Relaxed structures from a DFT study of interstitial N at the (011) twin boundary in MnP-type NiSi

They can include metastable forms and reference structures, such as a clean host or a free molecule. Learned potentials proposed many of the starting structures, and made any amorphous part.

A periodic cell (NNi80Si80), relaxed in r2SCAN with the first 24 atoms held:
161
Lattice="5.111 6.4961 0 -5.111 6.4961 0 0 0 28.746" pbc="T T T"
Ni 1.278 2.086 0
Ni -1.278 2.733 0
Ni -1.278 5.334 0
Ni 3.833 5.334 0
Ni -3.833 5.981 0
Ni 1.278 5.981 0
Ni 1.278 8.582 0
Ni -1.278 9.229 0
Si -0.401 0.762 0.951
Si 0.401 4.01 0.951
Si -0.401 7.258 0.951
Si 0.401 10.507 0.951
Si -2.846 5.54 1.96
Si 2.265 5.54 1.96
Si -2.265 8.788 1.96
Si 2.846 8.788 1.96
Si -0.291 2.292 26.787
Si 0.291 5.54 26.787
Si -0.291 8.788 26.787
Si 0.291 12.036 26.787
Si -2.956 4.011 27.796
Si 2.155 4.01 27.796
Si -2.155 7.258 27.796
Si 2.956 7.258 27.796
Ni -1.214 4.21 2.679
Ni -3.89 7.459 2.679
Ni 1.221 7.458 2.684
Ni -1.218 10.704 2.677
Ni 1.32 3.662 3.063
Ni -1.31 6.908 3.063
Ni 3.796 6.909 3.067
Ni 1.319 10.158 3.07
Si -0.335 2.34 3.825
Si 0.351 5.587 3.841
Si -0.342 8.835 3.838
Si 0.346 12.086 3.825
Si -2.169 3.969 4.782
Si 2.919 3.984 4.777
Si -2.91 7.222 4.777
Si 2.184 7.22 4.786
Ni 1.253 2.676 5.581
Ni -1.232 5.922 5.578
Ni 3.875 5.923 5.575
Ni 1.25 9.171 5.576
Ni -1.302 2.077 5.894
Ni -3.778 5.327 5.888
Ni 1.321 5.343 5.929
Ni -1.317 8.583 5.922
Si 0.391 0.781 6.648
Si -0.364 10.527 6.646
Si -0.352 4.03 6.688
Si 0.339 7.283 6.705
Si 2.231 8.86 7.635
Si 2.94 5.622 7.66
Si -2.167 5.66 7.661
Si -2.918 8.877 7.672
Ni 1.24 10.81 8.33
Ni 1.247 4.342 8.447
Ni 3.925 7.569 8.37
Ni -1.255 7.57 8.601
Ni -3.796 6.975 8.722
Ni 1.324 6.972 8.733
Ni -1.297 10.202 8.732
Ni -1.267 3.781 8.774
Si -0.326 12.145 9.543
Si 0.403 2.466 9.621
Si 0.417 8.919 9.558
Si -0.343 5.692 9.654
Si -2.897 4.017 10.329
Si 3.026 7.339 10.418
Si 2.321 4.132 10.466
Si -2.603 7.547 10.55
Ni -1.201 2.66 11.228
Ni 1.539 6.069 11.245
Ni -3.909 5.941 11.3
Ni -1.241 9.17 11.255
N -0.344 5.777 11.466
Ni 3.857 5.48 11.669
Ni 1.33 8.64 11.651
Ni 1.256 2.596 11.842
Si -0.205 0.917 12.433
Si -0.334 7.33 12.372
Ni -2.641 4.174 12.453
Si -0.284 4.304 12.471
Si 0.183 10.528 12.504
Si 2.214 5.775 13.394
Si -2.169 9.046 13.423
Si -2.957 5.991 13.502
Si 2.942 8.866 13.526
Ni 1.203 3.859 14.201
Ni 1.233 7.645 14.345
Ni 3.847 7.025 14.428
Ni -1.283 7.136 14.391
Ni -1.292 10.941 14.419
Ni -3.866 7.77 14.492
Ni 1.224 10.264 14.51
Ni -1.34 4.476 14.58
Si 0.369 5.763 15.309
Si -0.405 2.546 15.393
Si -0.426 9.01 15.377
Si 0.403 12.265 15.376
Si 2.213 4.186 16.261
Si -2.894 4.248 16.433
Si -2.254 7.477 16.386
Si 2.807 7.478 16.355
Ni 1.2 2.28 17.112
Ni -1.226 5.535 17.108
Ni 3.842 5.545 17.059
Ni 1.194 8.817 17.101
Ni 1.29 6.08 17.433
Ni -1.333 2.851 17.49
Ni -3.815 6.116 17.497
Ni -1.35 9.364 17.477
Si -0.386 0.907 18.245
Si 0.351 4.156 18.235
Si -0.358 7.42 18.232
Si 0.31 10.685 18.255
Si -2.2 5.766 19.198
Si 2.897 5.763 19.166
Si -2.942 9.01 19.201
Si 2.164 9.024 19.194
Ni -1.254 3.819 19.983
Ni -3.888 7.06 19.989
Ni 1.224 7.065 19.978
Ni -1.261 10.316 19.984
Ni 1.305 4.405 20.317
Ni 3.772 7.65 20.318
Ni -1.328 7.651 20.316
Ni 1.297 10.901 20.335
Si 0.348 2.454 21.095
Si -0.375 5.703 21.095
Si 0.348 8.95 21.095
Si -0.388 12.2 21.095
Si -2.199 4.069 22.062
Si 2.904 4.064 22.061
Si -2.928 7.315 22.061
Si 2.18 7.312 22.058
Ni -1.249 2.116 22.831
Ni -3.884 5.368 22.83
Ni 1.228 5.367 22.835
Ni -1.247 8.613 22.831
Ni 1.305 2.701 23.174
Ni -1.322 5.951 23.175
Ni 3.785 5.95 23.175
Ni 1.306 9.2 23.169
Si 0.361 0.752 23.967
Si -0.377 3.999 23.967
Si 0.362 7.251 23.966
Si -0.376 10.496 23.965
Si -2.908 5.595 24.911
Si 2.204 5.596 24.914
Si -2.213 8.843 24.912
Si 2.898 8.843 24.912
Ni 1.236 3.666 25.681
Ni -1.243 6.913 25.682
Ni 3.869 6.913 25.682
Ni 1.236 10.162 25.681
Ni -1.34 4.214 26.068
Ni -3.775 7.462 26.067
Ni 1.336 7.463 26.067
Ni -1.34 10.71 26.066

A slab (NNi80Si80), relaxed in r2SCAN with the first 24 atoms held:
161
Lattice="5.111 6.4961 0 -5.111 6.4961 0 0 0 40.47" pbc="T T F"
Si -0.293 2.347 19.711
Si 0.298 5.595 19.711
Si -0.293 8.843 19.711
Si 0.298 12.091 19.711
Si -2.95 4.055 20.719
Si 2.161 4.055 20.719
Si -2.156 7.303 20.719
Si 2.955 7.303 20.719
Ni 1.278 2.13 21.662
Ni -1.276 2.772 21.68
Ni -1.273 5.379 21.662
Ni 3.838 5.378 21.662
Ni -3.829 6.02 21.68
Ni 1.282 6.02 21.68
Ni 1.278 8.627 21.662
Ni -1.276 9.268 21.68
Si -0.399 0.802 22.62
Si 0.404 4.05 22.62
Si -0.399 7.298 22.62
Si 0.404 10.546 22.62
Si -2.842 5.568 23.636
Si 2.269 5.568 23.636
Si -2.263 8.816 23.636
Si 2.848 8.816 23.636
N 2.587 4.128 5.864
Si -2.216 9.014 6.394
Si -2.971 5.721 6.478
Si 2.268 5.694 6.521
Si 3.023 9.022 6.499
Ni -1.28 7.082 7.128
Ni 3.855 7.054 7.299
Ni 1.356 7.629 7.321
Ni 1.307 10.27 7.295
Ni 1.225 3.768 7.396
Ni -1.357 4.446 7.526
Ni -3.745 7.682 7.496
Ni -1.294 10.921 7.621
Si -0.319 8.929 8.142
Si 0.314 5.772 8.189
Si 0.4 12.24 8.218
Si -0.371 2.478 8.257
Si -2.185 7.43 9.203
Si 2.863 7.498 9.244
Si -2.868 4.214 9.278
Si 2.189 4.261 9.323
Ni 1.259 2.284 10.007
Ni 3.892 5.551 10.002
Ni 1.219 8.79 10.033
Ni -1.222 5.522 10.078
Ni 1.296 6.14 10.33
Ni -1.299 9.363 10.278
Ni -1.305 2.859 10.391
Ni -3.782 6.111 10.353
Si -0.338 0.923 11.118
Si -0.377 7.437 11.13
Si 0.35 10.677 11.126
Si 0.373 4.176 11.154
Si -2.194 5.816 12.119
Si 2.908 5.809 12.074
Si -2.887 9.05 12.068
Si 2.186 9.067 12.103
Ni -1.235 3.867 12.889
Ni -3.871 7.116 12.882
Ni 1.239 7.115 12.872
Ni -1.24 10.368 12.879
Ni 1.327 4.44 13.23
Ni -1.315 7.702 13.223
Ni 3.795 7.703 13.193
Ni 1.308 10.951 13.215
Si 0.369 2.498 13.993
Si -0.353 5.754 14.006
Si 0.36 9.004 14.001
Si -0.368 12.258 13.992
Si -2.197 4.119 14.963
Si 2.927 4.117 14.968
Si -2.912 7.36 14.966
Si 2.197 7.362 14.953
Ni -1.238 2.17 15.73
Ni -3.874 5.418 15.74
Ni 1.243 5.416 15.742
Ni -1.236 8.664 15.743
Ni 1.316 2.753 16.079
Ni -1.312 5.997 16.092
Ni 3.797 6.002 16.081
Ni 1.317 9.245 16.084
Si 0.367 0.806 16.873
Si -0.366 4.049 16.876
Si 0.371 7.298 16.878
Si -0.364 10.548 16.878
Si -2.905 5.649 17.827
Si 2.211 5.648 17.827
Si -2.203 8.897 17.826
Si 2.907 8.895 17.823
Ni 1.243 3.717 18.599
Ni -1.238 6.965 18.602
Ni 3.874 6.966 18.601
Ni 1.243 10.212 18.601
Ni -1.333 4.27 18.976
Ni -3.773 7.519 18.976
Ni 1.339 7.518 18.979
Ni -1.334 10.766 18.981
Ni -1.215 4.238 24.356
Ni -3.89 7.486 24.355
Ni 1.221 7.487 24.355
Ni -1.215 10.735 24.355
Ni 1.318 3.692 24.743
Ni -1.312 6.94 24.743
Ni 3.799 6.94 24.743
Ni 1.318 10.188 24.743
Si -0.34 2.37 25.516
Si 0.346 5.619 25.515
Si -0.34 8.867 25.515
Si 0.346 12.115 25.516
Si -2.186 4.018 26.465
Si 2.925 4.018 26.464
Si -2.919 7.266 26.464
Si 2.192 7.266 26.464
Ni 1.244 2.715 27.267
Ni -1.238 5.963 27.267
Ni 3.873 5.963 27.267
Ni 1.244 9.211 27.267
Ni -1.315 2.132 27.597
Ni -3.79 5.38 27.596
Ni 1.321 5.38 27.595
Ni -1.315 8.629 27.596
Si 0.357 0.827 28.376
Si -0.351 4.075 28.376
Si 0.357 7.323 28.376
Si -0.351 10.571 28.376
Si -2.192 5.676 29.345
Si 2.919 5.676 29.345
Si -2.913 8.924 29.345
Si 2.198 8.924 29.345
Ni 1.252 4.366 30.131
Ni -1.246 7.614 30.131
Ni 3.865 7.614 30.131
Ni 1.252 10.863 30.131
Ni -1.32 3.785 30.439
Ni -3.785 7.034 30.439
Ni 1.326 7.034 30.439
Ni -1.32 10.282 30.439
Si 0.34 2.474 31.21
Si -0.333 5.721 31.21
Si 0.34 8.97 31.21
Si -0.334 12.218 31.21
Si -2.898 3.955 32.262
Si 2.213 3.955 32.262
Si -2.207 7.203 32.262
Si 2.904 7.203 32.262
Ni -1.206 2.643 32.953
Ni -3.9 5.891 32.953
Ni 1.211 5.892 32.953
Ni -1.206 9.14 32.953
Ni 1.279 2.009 33.189
Ni -1.272 5.257 33.189
Ni 3.839 5.257 33.189
Ni 1.279 8.505 33.189
Si -0.4 0.707 33.965
Si 0.406 3.955 33.965
Si -0.4 7.203 33.965
Si 0.406 10.451 33.965

A slab (NNi80Si80), relaxed in r2SCAN with the first 24 atoms held:
161
Lattice="5.111 6.4961 0 -5.111 6.4961 0 0 0 40.47" pbc="T T F"
Si -0.293 2.347 19.711
Si 0.298 5.595 19.711
Si -0.293 8.843 19.711
Si 0.298 12.091 19.711
Si -2.95 4.055 20.719
Si 2.161 4.055 20.719
Si -2.156 7.303 20.719
Si 2.955 7.303 20.719
Ni 1.278 2.13 21.662
Ni -1.276 2.772 21.68
Ni -1.273 5.379 21.662
Ni 3.838 5.378 21.662
Ni -3.829 6.02 21.68
Ni 1.282 6.02 21.68
Ni 1.278 8.627 21.662
Ni -1.276 9.268 21.68
Si -0.399 0.802 22.62
Si 0.404 4.05 22.62
Si -0.399 7.298 22.62
Si 0.404 10.546 22.62
Si -2.842 5.568 23.636
Si 2.269 5.568 23.636
Si -2.263 8.816 23.636
Si 2.848 8.816 23.636
Si -2.131 9.046 6.397
Si 3.015 8.969 6.449
Si -2.979 5.742 6.465
Si 2.256 5.694 6.511
N -0.537 9.708 6.587
Ni 1.285 3.779 7.23
Ni 1.254 10.27 7.151
Ni -1.324 6.966 7.309
Ni 3.873 7.064 7.295
Ni -3.743 7.702 7.431
Ni -1.38 4.401 7.464
Ni 1.445 7.616 7.598
Ni -1.313 11.011 7.777
Si 0.342 5.703 8.138
Si -0.34 2.504 8.217
Si -0.316 8.826 8.217
Si 0.405 12.325 8.29
Si -2.887 4.225 9.209
Si 2.156 4.256 9.283
Si -2.254 7.471 9.252
Si 2.941 7.5 9.296
Ni 1.228 2.302 10.022
Ni -1.236 5.554 10.01
Ni 1.243 8.804 10.019
Ni 3.874 5.556 10.056
Ni 1.289 6.145 10.309
Ni -1.31 9.398 10.268
Ni -1.302 2.882 10.363
Ni -3.79 6.109 10.4
Si 0.351 4.209 11.139
Si -0.373 7.458 11.118
Si 0.359 10.665 11.126
Si -0.347 0.939 11.151
Si -2.171 5.82 12.098
Si 2.892 5.826 12.094
Si -2.896 9.064 12.077
Si 2.199 9.064 12.096
Ni -1.234 3.869 12.891
Ni -3.861 7.122 12.89
Ni 1.23 7.128 12.881
Ni -1.243 10.378 12.865
Ni 1.318 4.454 13.219
Ni -1.314 7.705 13.218
Ni 3.795 7.71 13.22
Ni 1.318 10.961 13.201
Si 0.373 2.509 14
Si -0.361 5.757 14.007
Si 0.358 9.019 13.993
Si -0.361 12.261 13.996
Si -2.195 4.121 14.965
Si 2.921 4.119 14.956
Si -2.91 7.368 14.969
Si 2.192 7.371 14.962
Ni -1.236 2.174 15.735
Ni -3.871 5.422 15.737
Ni 1.242 5.421 15.742
Ni -1.234 8.671 15.742
Ni 1.321 2.757 16.086
Ni -1.311 6.003 16.092
Ni 3.798 6.004 16.081
Ni 1.315 9.254 16.082
Si 0.369 0.808 16.875
Si -0.364 4.053 16.877
Si 0.371 7.304 16.879
Si -0.366 10.554 16.877
Si -2.905 5.649 17.826
Si 2.21 5.65 17.826
Si -2.202 8.898 17.828
Si 2.906 8.897 17.822
Ni 1.243 3.718 18.599
Ni -1.237 6.966 18.601
Ni 3.874 6.966 18.599
Ni 1.242 10.214 18.6
Ni -1.334 4.27 18.977
Ni -3.773 7.519 18.979
Ni 1.34 7.519 18.982
Ni -1.334 10.767 18.98
Ni -1.215 4.238 24.355
Ni -3.89 7.486 24.355
Ni 1.221 7.487 24.355
Ni -1.215 10.735 24.354
Ni 1.318 3.692 24.743
Ni -1.312 6.94 24.743
Ni 3.799 6.94 24.743
Ni 1.318 10.188 24.743
Si -0.34 2.371 25.515
Si 0.346 5.619 25.515
Si -0.34 8.867 25.515
Si 0.346 12.116 25.515
Si -2.186 4.019 26.464
Si 2.925 4.019 26.464
Si -2.919 7.267 26.464
Si 2.192 7.267 26.464
Ni 1.244 2.716 27.267
Ni -1.238 5.964 27.267
Ni 3.873 5.964 27.267
Ni 1.244 9.212 27.267
Ni -1.315 2.133 27.596
Ni -3.79 5.381 27.596
Ni 1.322 5.381 27.596
Ni -1.315 8.629 27.596
Si 0.357 0.827 28.376
Si -0.351 4.076 28.376
Si 0.357 7.324 28.376
Si -0.351 10.572 28.376
Si -2.192 5.677 29.345
Si 2.919 5.677 29.345
Si -2.913 8.924 29.345
Si 2.198 8.925 29.345
Ni 1.252 4.367 30.13
Ni -1.246 7.615 30.131
Ni 3.865 7.615 30.131
Ni 1.252 10.863 30.13
Ni -1.32 3.786 30.438
Ni -3.785 7.034 30.438
Ni 1.326 7.035 30.439
Ni -1.32 10.282 30.438
Si 0.34 2.475 31.209
Si -0.333 5.722 31.209
Si 0.34 8.971 31.21
Si -0.333 12.219 31.21
Si -2.898 3.956 32.261
Si 2.213 3.957 32.261
Si -2.207 7.204 32.261
Si 2.904 7.204 32.262
Ni -1.206 2.644 32.952
Ni -3.899 5.893 32.953
Ni 1.212 5.893 32.953
Ni -1.206 9.141 32.952
Ni 1.279 2.01 33.189
Ni -1.272 5.258 33.188
Ni 3.839 5.258 33.189
Ni 1.279 8.506 33.189
Si -0.4 0.708 33.964
Si 0.406 3.956 33.965
Si -0.4 7.204 33.964
Si 0.406 10.452 33.965

A slab (NNi80Si80), relaxed in r2SCAN with the first 24 atoms held:
161
Lattice="5.111 6.4961 0 -5.111 6.4961 0 0 0 40.47" pbc="T T F"
Si -0.293 2.347 19.711
Si 0.298 5.595 19.711
Si -0.293 8.843 19.711
Si 0.298 12.091 19.711
Si -2.95 4.055 20.719
Si 2.161 4.055 20.719
Si -2.156 7.303 20.719
Si 2.955 7.303 20.719
Ni 1.278 2.13 21.662
Ni -1.276 2.772 21.68
Ni -1.273 5.379 21.662
Ni 3.838 5.378 21.662
Ni -3.829 6.02 21.68
Ni 1.282 6.02 21.68
Ni 1.278 8.627 21.662
Ni -1.276 9.268 21.68
Si -0.399 0.802 22.62
Si 0.404 4.05 22.62
Si -0.399 7.298 22.62
Si 0.404 10.546 22.62
Si -2.842 5.568 23.636
Si 2.269 5.568 23.636
Si -2.263 8.816 23.636
Si 2.848 8.816 23.636
Si -2.956 5.699 6.5
Si 2.155 5.699 6.5
Si -2.15 8.948 6.502
Si 2.961 8.948 6.502
Ni 1.283 3.753 7.285
Ni -1.279 7.001 7.284
Ni 3.832 7.001 7.284
Ni 1.283 10.249 7.285
Ni -1.343 4.39 7.513
Ni -3.763 7.638 7.512
Ni 1.348 7.638 7.512
Ni -1.343 10.886 7.513
Si -0.347 2.452 8.21
Si 0.352 5.701 8.21
Si -0.347 8.949 8.21
Si 0.352 12.197 8.21
Si -2.885 4.215 9.26
Si 2.226 4.215 9.26
Si -2.221 7.463 9.26
Si 2.89 7.463 9.259
Ni 1.233 2.281 10.026
Ni -1.228 5.529 10.026
Ni 3.883 5.529 10.026
Ni 1.233 8.777 10.026
Ni -1.305 2.857 10.343
Ni -3.801 6.105 10.344
Ni 1.31 6.105 10.343
Ni -1.305 9.353 10.343
Si -0.355 0.92 11.128
Si 0.36 4.168 11.128
Si -0.355 7.416 11.128
Si 0.36 10.664 11.128
Si -2.197 5.81 12.092
Si 2.914 5.809 12.092
Si -2.909 9.057 12.092
Si 2.202 9.057 12.092
Ni -1.236 3.866 12.881
Ni -3.87 7.114 12.881
Ni 1.241 7.114 12.881
Ni -1.236 10.362 12.881
Ni 1.318 4.45 13.208
Ni -1.314 7.699 13.208
Ni 3.797 7.699 13.208
Ni 1.319 10.947 13.207
Si 0.365 2.506 13.997
Si -0.36 5.754 13.997
Si 0.365 9.002 13.998
Si -0.36 12.25 13.997
Si -2.194 4.115 14.961
Si 2.917 4.115 14.961
Si -2.912 7.363 14.961
Si 2.199 7.363 14.961
Ni -1.236 2.17 15.737
Ni -3.87 5.418 15.737
Ni 1.241 5.418 15.737
Ni -1.236 8.666 15.737
Ni 1.317 2.75 16.084
Ni -1.312 5.998 16.084
Ni 3.799 5.998 16.084
Ni 1.317 9.246 16.085
Si 0.368 0.803 16.876
Si -0.364 4.051 16.876
Si 0.368 7.299 16.875
Si -0.364 10.547 16.875
Si -2.904 5.648 17.824
Si 2.207 5.648 17.825
Si -2.203 8.896 17.824
Si 2.909 8.896 17.825
Ni 1.243 3.716 18.601
Ni -1.237 6.964 18.6
Ni 3.874 6.965 18.601
Ni 1.243 10.212 18.6
Ni -1.334 4.271 18.977
Ni -3.772 7.518 18.977
Ni 1.339 7.519 18.977
Ni -1.334 10.767 18.977
Ni -1.215 4.237 24.36
Ni -3.891 7.488 24.354
Ni 1.221 7.486 24.354
Ni -1.215 10.735 24.352
Ni 1.317 3.693 24.747
Ni -1.313 6.94 24.746
Ni 3.798 6.94 24.743
Ni 1.32 10.188 24.741
Si -0.34 2.37 25.522
Si 0.344 5.62 25.52
Si -0.34 8.868 25.508
Si 0.344 12.115 25.511
Si -2.186 4.016 26.468
Si 2.931 4.016 26.465
Si -2.927 7.263 26.462
Si 2.195 7.264 26.462
Ni 1.245 2.714 27.265
Ni -1.246 5.965 27.273
Ni 3.879 5.965 27.264
Ni 1.242 9.21 27.258
Ni -1.316 2.133 27.606
Ni -3.798 5.374 27.59
Ni 1.326 5.378 27.594
Ni -1.317 8.623 27.582
Si 0.362 0.827 28.389
Si -0.354 4.078 28.373
Si 0.366 7.326 28.361
Si -0.35 10.563 28.377
Si -2.224 5.669 29.348
Si 2.937 5.68 29.348
Si -2.905 8.929 29.341
Si 2.176 8.933 29.353
Ni 1.25 4.376 30.103
Ni -1.243 7.604 30.09
Ni 3.862 7.628 30.127
Ni 1.232 10.86 30.17
Ni -1.333 3.79 30.428
Ni 1.324 7.039 30.422
Ni -1.312 10.283 30.437
Ni -3.782 7.05 30.466
Si 0.338 2.49 31.192
Si -0.341 5.729 31.189
Si 0.3 8.946 31.273
Si -0.334 12.23 31.262
Si 2.228 3.993 32.211
Si 2.899 7.232 32.248
Si -2.932 3.984 32.281
Si -2.179 7.256 32.273
Ni -1.202 2.685 32.929
Ni 1.214 5.92 32.908
Ni -3.857 5.914 33.038
Ni -1.215 9.18 33.096
Ni 1.303 2.065 33.167
Ni -1.27 5.298 33.177
Ni 1.311 8.551 33.237
Ni 3.832 5.338 33.268
Si -0.355 0.775 33.876
Si 0.423 4.01 33.906
Si -0.35 7.227 33.956
Si 0.622 10.478 34.335
N -1.065 10.467 34.53

A slab (NNi80Si80), relaxed in r2SCAN with the first 24 atoms held:
161
Lattice="5.111 6.4961 0 -5.111 6.4961 0 0 0 40.47" pbc="T T F"
Si -0.293 2.347 19.711
Si 0.298 5.595 19.711
Si -0.293 8.843 19.711
Si 0.298 12.091 19.711
Si -2.95 4.055 20.719
Si 2.161 4.055 20.719
Si -2.156 7.303 20.719
Si 2.955 7.303 20.719
Ni 1.278 2.13 21.662
Ni -1.276 2.772 21.68
Ni -1.273 5.379 21.662
Ni 3.838 5.378 21.662
Ni -3.829 6.02 21.68
Ni 1.282 6.02 21.68
Ni 1.278 8.627 21.662
Ni -1.276 9.268 21.68
Si -0.399 0.802 22.62
Si 0.404 4.05 22.62
Si -0.399 7.298 22.62
Si 0.404 10.546 22.62
Si -2.842 5.568 23.636
Si 2.269 5.568 23.636
Si -2.263 8.816 23.636
Si 2.848 8.816 23.636
Si -2.299 9.026 6.267
Si -3.005 5.835 6.356
Si 2.191 5.75 6.366
Si 3.03 9.04 6.484
Ni -1.326 7.08 7.058
Ni 1.321 7.721 7.093
Ni 1.251 3.827 7.192
Ni 1.324 10.397 7.154
Ni -3.814 7.729 7.443
Ni -1.377 4.463 7.455
Ni 3.752 7.103 7.466
Ni -1.396 11.036 7.481
Si -0.377 9.114 7.679
Si 0.34 5.729 8.026
Si -0.339 2.546 8.234
Si 0.368 12.265 8.164
Si -2.297 7.387 9.128
Si -2.856 4.176 9.212
Si 2.212 4.225 9.21
Ni -0.053 7.565 9.156
Si 2.349 7.596 9.177
Ni 3.807 5.744 9.862
Ni 1.288 2.26 10.013
Ni -1.219 5.495 10.04
N 2.183 9.117 10.124
Ni -3.785 5.995 10.34
Ni -1.373 9.333 10.306
Ni -1.038 2.864 10.393
Ni 1.317 6.002 10.413
Si -0.281 0.893 11.132
Si 0.031 10.823 11.127
Si 0.456 4.152 11.211
Si -0.348 7.412 11.286
Si 2.929 5.791 12.036
Si 2.183 9.042 11.956
Si -2.15 5.79 12.09
Si -2.87 9.001 12.096
Ni -1.25 3.831 12.887
Ni -3.864 7.06 12.891
Ni 1.269 7.136 12.862
Ni -1.251 10.325 12.948
Ni 1.296 10.907 13.061
Ni 3.791 7.692 13.161
Ni 1.355 4.422 13.261
Ni -1.325 7.67 13.302
Si 0.365 2.476 13.979
Si -0.341 5.713 14.009
Si 0.383 8.997 14.001
Si -0.368 12.238 13.976
Si -2.218 4.108 14.939
Si 2.205 7.358 14.949
Si 2.928 4.114 15.009
Si -2.925 7.357 14.989
Ni -1.238 2.171 15.724
Ni -3.877 5.412 15.727
Ni 1.243 5.409 15.755
Ni -1.234 8.658 15.758
Ni 1.309 2.747 16.08
Ni -1.313 5.995 16.082
Ni 3.803 6.001 16.079
Ni 1.322 9.244 16.086
Si 0.361 0.808 16.88
Si -0.374 4.046 16.871
Si 0.376 7.294 16.872
Si -0.356 10.547 16.881
Si -2.903 5.647 17.819
Si 2.213 5.648 17.832
Si -2.208 8.898 17.831
Si 2.91 8.895 17.82
Ni 1.239 3.718 18.598
Ni -1.237 6.966 18.596
Ni 3.875 6.966 18.602
Ni 1.245 10.213 18.604
Ni -1.333 4.271 18.975
Ni -3.774 7.516 18.981
Ni 1.34 7.519 18.976
Ni -1.334 10.767 18.982
Ni -1.215 4.238 24.355
Ni -3.89 7.486 24.355
Ni 1.221 7.487 24.355
Ni -1.215 10.735 24.355
Ni 1.318 3.692 24.743
Ni -1.312 6.94 24.743
Ni 3.799 6.94 24.743
Ni 1.318 10.188 24.742
Si -0.34 2.371 25.515
Si 0.346 5.619 25.516
Si -0.34 8.867 25.516
Si 0.346 12.115 25.516
Si -2.186 4.018 26.464
Si 2.925 4.018 26.464
Si -2.919 7.266 26.464
Si 2.192 7.266 26.464
Ni 1.244 2.715 27.267
Ni -1.238 5.963 27.268
Ni 3.873 5.963 27.267
Ni 1.244 9.211 27.267
Ni -1.315 2.133 27.596
Ni -3.789 5.381 27.596
Ni 1.321 5.381 27.596
Ni -1.315 8.629 27.597
Si 0.357 0.827 28.376
Si -0.351 4.075 28.377
Si 0.357 7.323 28.376
Si -0.351 10.572 28.377
Si -2.192 5.676 29.346
Si 2.919 5.676 29.346
Si -2.913 8.924 29.345
Si 2.198 8.924 29.345
Ni 1.252 4.367 30.131
Ni -1.246 7.615 30.132
Ni 3.865 7.615 30.131
Ni 1.252 10.863 30.132
Ni -1.32 3.786 30.439
Ni -3.785 7.034 30.439
Ni 1.326 7.034 30.439
Ni -1.32 10.282 30.439
Si 0.34 2.474 31.211
Si -0.333 5.722 31.211
Si 0.34 8.97 31.211
Si -0.334 12.218 31.21
Si -2.898 3.956 32.263
Si 2.213 3.957 32.262
Si -2.207 7.204 32.262
Si 2.904 7.204 32.262
Ni -1.205 2.644 32.954
Ni -3.899 5.892 32.953
Ni 1.212 5.893 32.954
Ni -1.206 9.14 32.953
Ni 1.279 2.01 33.19
Ni -1.272 5.258 33.19
Ni 3.839 5.258 33.19
Ni 1.279 8.506 33.19
Si -0.4 0.708 33.965
Si 0.406 3.956 33.966
Si -0.4 7.204 33.966
Si 0.406 10.452 33.966
